* amine-functionalized monoclinic HfO2(001) bearing 3.8 bridging NH2 and 3.8 bridging OH groups per square nanometer, F atom (in F5W; bonded to W; accepting an H bond from N, accepting an H bond from O; one of 4 alike) of reacted WF6 (split into F5H2NW (with NH2 from the slab, on Hf and O) and F (on Hf)), adsorbate coverage of 0.95 per nm²: HSE06 ΔSCF on r2SCAN+rVV10 geometries (remark: its lab check passed, but had no case like this; the surface is metastable, as it has a lower form; other products may be lower) F 1s BE (vs. E_vac of the adsorbate-free surface, one-point calibration to experiment) 689.76 eV
* adsorbate-free hexagonal La2O3(0001), F atom (bonded to 3 La of the surface; F-surface La 2.38 to 2.65 Å) of reacted hexafluorobutadiene (split into 3 × F (on La) and C4F3 (on La and O)), adsorbate coverage of 0.83 per nm²: PBEsol ΔSCF on r2SCAN+rVV10 geometries (remark: its lab check passed, but had no case like this; other products may be lower; a little less sure, as it converged slowly) F 1s BE (vs. E_vac of the adsorbate-free surface, one-point calibration to experiment) 688.89 eV